Simulation summary

With r2SCAN+rVV10, we obtain for BaSr2In2Sb4 in C2/m a bulk modulus of 36 GPa.
Calculations on CaAl2O(BO3)2 in R32 with r2SCAN yield a hull distance of 28 meV/atom, an E_coh of 6.52 eV/atom and a crystal density of 2.41 g/cm³.